Computed values

- CsLiMgS2 (C2/m), neutral Mg vacancy, 30-atom cell: GGA-PBEsol net magnetic moment of the simulation cell (spin only) 2 μ_B, maximum site-projected spin moment 0.329 μ_B